Compound  Symmetry  System  Functional  Remark  Result
BaMgZn2Al2  P-3m1  neutral Zn_i, pure-element reservoirs, 24-atom supercell  SevenNet-0 (machine-learned potential)  -  E_f 0.6 eV
MgMnRhPt  F-43m  (110) surface, 4.3 Å film  LDA  doubtful: it includes the strain energy of another functional's geometry  surface energy σ 1.8 J/m²
Nb2SnC  Cmcm  -  PBEsol  -  DOS near EF (about ±0.4 eV) 0.482 states/eV per atom
Ta5TiC5Si  Cm  -  r2SCAN  -  a-axis length 10.43 Å; unit-cell parameter b 3.101 Å; c 10.20 Å